First-principles data

PBEsol gives the band of the scissor of NH2 bonded to Mo (one mode per cell) at the reacting site after the step O-MoOCl3* + NH3 → O-MoOCl2(NH2)* + HCl (earlier: MoOCl4 binds at O-H and loses Cl as HCl) on α-cristobalite SiO2(101) with 4.9 single silanols per nm² (1.6 nm² cell) (remark: not checked against measurements; the product may have lower forms) an infrared intensity (per cell, field normal to the surface) of 0.3 km/mol.
r2SCAN+rVV10 predicts that the band of the umbrella of CH3 bonded to Ge (one mode per cell) at the reacting site after the step SiH3CH3(g) → SiH3* + CH3* (at the two atoms of one dimer (bare Ge and bare Ge)) on otherwise H-covered Si(001)-2×1 (2.4 nm² cell) (remark: not checked against measurements; the product may have lower forms) has an infrared intensity (per cell, field normal to the surface) of 2.3 km/mol.